DFT results

According to r²SCAN, CsKLi12Na2O16Si4 [I4/m, tetragonal] has a frequency of the strongest IR mode of 946 cm-1, an intensity of the strongest infrared line of 2622 km/mol, a total integrated IR intensity of 18017 km/mol and a highest polar longitudinal optical phonon frequency of 1009 cm-1.
According to r²SCAN, CaIn4MgS8 [R3m, rhombohedral] has a frequency of the strongest IR mode of 200 cm-1, an intensity of the strongest infrared line of 2365 km/mol, a total integrated IR intensity of 6330 km/mol and a highest polar longitudinal optical phonon frequency of 378 cm-1.
According to r²SCAN, Zr2RuPdSb2 [I-42d] has a frequency of the strongest IR mode of 217 cm-1, an intensity of the strongest infrared line of 891 km/mol, a total integrated IR intensity of 2328 km/mol and a highest polar longitudinal optical phonon frequency of 251 cm-1.
According to r²SCAN, BiMgO5V [P21/c, monoclinic] has a frequency of the strongest IR mode of 783 cm-1, an intensity of the strongest infrared line of 872 km/mol, a total integrated IR intensity of 7211 km/mol and a highest polar longitudinal optical phonon frequency of 927 cm-1.
According to r²SCAN, K2MgF4 [I4/mmm] has a frequency of the strongest IR mode of 495 cm-1, an intensity of the strongest infrared line of 341 km/mol, a total integrated IR intensity of 1372 km/mol and a highest polar longitudinal optical phonon frequency of 552 cm-1.
According to r²SCAN, CaO7P2Pd [Imma, orthorhombic] has a frequency of the strongest IR mode of 980 cm-1, an intensity of the strongest infrared line of 1645 km/mol, a total integrated IR intensity of 7135 km/mol and a highest polar longitudinal optical phonon frequency of 1277 cm-1.
According to r²SCAN, CsBrO3 [R3m] has a frequency of the strongest IR mode of 776 cm-1, an intensity of the strongest infrared line of 995 km/mol, a total integrated IR intensity of 1363 km/mol and a highest polar longitudinal optical phonon frequency of 832 cm-1.
At the r²SCAN+rVV10 and r²SCAN level, S8Sn3Te [R-3m, rhombohedral] shows a frequency of the strongest IR mode of 134 cm-1, an intensity of the strongest infrared line of 3068 km/mol, a total integrated IR intensity of 6554 km/mol and a highest polar longitudinal optical phonon frequency of 351 cm-1.
At the r²SCAN+U and HSE06 level, F6SnVZn [P-31c, trigonal] shows a frequency of the strongest IR mode of 376 cm-1, an intensity of the strongest infrared line of 666 km/mol, a total integrated IR intensity of 2786 km/mol and a highest polar longitudinal optical phonon frequency of 481 cm-1.
According to r²SCAN, Cd2HgO3 [R-3m, rhombohedral] has a frequency of the strongest IR mode of 296 cm-1, an intensity of the strongest infrared line of 862 km/mol, a total integrated IR intensity of 3074 km/mol and a highest polar longitudinal optical phonon frequency of 714 cm-1.
According to r²SCAN+U and HSE06, Mn2O9Sr3Ti [P-3m1, trigonal] has a frequency of the strongest IR mode of 247 cm-1, an intensity of the strongest infrared line of 12953 km/mol, a total integrated IR intensity of 30429 km/mol and a highest polar longitudinal optical phonon frequency of 801 cm-1.
According to PBEsol+U, AgO6Sb2 [C2/m, monoclinic] has a frequency of the strongest IR mode of 502 cm-1, an intensity of the strongest infrared line of 2358 km/mol, a total integrated IR intensity of 6595 km/mol and a highest polar longitudinal optical phonon frequency of 638 cm-1.
According to r²SCAN+rVV10 and r²SCAN, AlAsS4 [I222, orthorhombic] has a frequency of the strongest IR mode of 382 cm-1, an intensity of the strongest infrared line of 1045 km/mol, a total integrated IR intensity of 1713 km/mol and a highest polar longitudinal optical phonon frequency of 528 cm-1.
At the r²SCAN+rVV10 and r²SCAN level, AgNbRb2S4 [Fddd, orthorhombic] shows a frequency of the strongest IR mode of 416 cm-1, an intensity of the strongest infrared line of 512 km/mol, a total integrated IR intensity of 1254 km/mol and a highest polar longitudinal optical phonon frequency of 444 cm-1.
At the r²SCAN level, GeLi4O4 [Cmcm, orthorhombic] shows a frequency of the strongest IR mode of 432 cm-1, an intensity of the strongest infrared line of 680 km/mol, a total integrated IR intensity of 4356 km/mol and a highest polar longitudinal optical phonon frequency of 843 cm-1.
At the r²SCAN level, low-temperature argyrodite ILi6PS5 shows a frequency of the strongest IR mode of 352 cm-1, an intensity of the strongest infrared line of 496 km/mol, a total integrated IR intensity of 4693 km/mol and a highest polar longitudinal optical phonon frequency of 587 cm-1.
At the r²SCAN+rVV10 and PBEsol+U level, Mn3Sb4(N2H4)2(OH)2S8 [P-1] shows a frequency of the strongest IR mode of 3505 cm-1, an intensity of the strongest infrared line of 4253 km/mol, a total integrated IR intensity of 17224 km/mol and a highest polar longitudinal optical phonon frequency of 3516 cm-1.
At the r²SCAN level, O6P2Sr [P21/c, monoclinic] shows a frequency of the strongest IR mode of 863 cm-1, an intensity of the strongest infrared line of 1058 km/mol, a total integrated IR intensity of 5578 km/mol and a highest polar longitudinal optical phonon frequency of 1355 cm-1.
According to r²SCAN and HSE06, Y2MnO2Se2 [P-4m2] has a frequency of the strongest IR mode of 381 cm-1, an intensity of the strongest infrared line of 2640 km/mol, a total integrated IR intensity of 4779 km/mol and a highest polar longitudinal optical phonon frequency of 592 cm-1.
At the r²SCAN level, InBF4 [Pnma] shows a frequency of the strongest IR mode of 993 cm-1, an intensity of the strongest infrared line of 833 km/mol, a total integrated IR intensity of 2605 km/mol and a highest polar longitudinal optical phonon frequency of 1143 cm-1.
According to r²SCAN, C2O6Ti [P21/c, monoclinic] has a frequency of the strongest IR mode of 1431 cm-1, an intensity of the strongest infrared line of 5482 km/mol, a total integrated IR intensity of 19970 km/mol and a highest polar longitudinal optical phonon frequency of 1656 cm-1.
At the r²SCAN+U and HSE06 level, BaCoO7P2 [P-1, triclinic] shows a frequency of the strongest IR mode of 1057 cm-1, an intensity of the strongest infrared line of 1273 km/mol, a total integrated IR intensity of 7022 km/mol and a highest polar longitudinal optical phonon frequency of 1260 cm-1.
At the r²SCAN level, alpha-BaZn2As2 [Pnma] shows a frequency of the strongest IR mode of 177 cm-1, an intensity of the strongest infrared line of 188 km/mol, a total integrated IR intensity of 1395 km/mol and a highest polar longitudinal optical phonon frequency of 229 cm-1.
According to r²SCAN, Ag2GeHgS4 [I-42m, tetragonal] has a frequency of the strongest IR mode of 349 cm-1, an intensity of the strongest infrared line of 960 km/mol, a total integrated IR intensity of 2283 km/mol and a highest polar longitudinal optical phonon frequency of 385 cm-1.
At the r²SCAN level, Cu2MgS2Se2Si [C2, monoclinic] shows a frequency of the strongest IR mode of 484 cm-1, an intensity of the strongest infrared line of 596 km/mol, a total integrated IR intensity of 2266 km/mol and a highest polar longitudinal optical phonon frequency of 514 cm-1.
At the r²SCAN and HSE06 level, Y3MnGaS7 [P63] shows a frequency of the strongest IR mode of 196 cm-1, an intensity of the strongest infrared line of 1166 km/mol, a total integrated IR intensity of 6094 km/mol and a highest polar longitudinal optical phonon frequency of 404 cm-1.
At the r²SCAN level, B2BaF8 [R-3m, rhombohedral] shows a frequency of the strongest IR mode of 1014 cm-1, an intensity of the strongest infrared line of 2333 km/mol, a total integrated IR intensity of 4363 km/mol and a highest polar longitudinal optical phonon frequency of 1233 cm-1.
According to r²SCAN, BaCaO6SrW [Cm, monoclinic] has a frequency of the strongest IR mode of 567 cm-1, an intensity of the strongest infrared line of 1319 km/mol, a total integrated IR intensity of 10268 km/mol and a highest polar longitudinal optical phonon frequency of 825 cm-1.
According to r²SCAN+rVV10 and r²SCAN, AgHoTe2 [P-421m, tetragonal] has a frequency of the strongest IR mode of 144 cm-1, an intensity of the strongest infrared line of 249 km/mol, a total integrated IR intensity of 720 km/mol and a highest polar longitudinal optical phonon frequency of 169 cm-1.
According to r²SCAN+U and HSE06, CaFeLa2O6 [C2/m, monoclinic] has a frequency of the strongest IR mode of 210 cm-1, an intensity of the strongest infrared line of 1524 km/mol, a total integrated IR intensity of 9543 km/mol and a highest polar longitudinal optical phonon frequency of 709 cm-1.
At the r²SCAN+U and HSE06 level, Gd5O12V2 [C2, monoclinic] shows a frequency of the strongest IR mode of 282 cm-1, an intensity of the strongest infrared line of 3580 km/mol, a total integrated IR intensity of 19533 km/mol and a highest polar longitudinal optical phonon frequency of 775 cm-1.
At the r²SCAN+U and HSE06 level, F6FeLiRb2 [Fm-3m, cubic] shows a frequency of the strongest IR mode of 206 cm-1, an intensity of the strongest infrared line of 1218 km/mol, a total integrated IR intensity of 2659 km/mol and a highest polar longitudinal optical phonon frequency of 512 cm-1.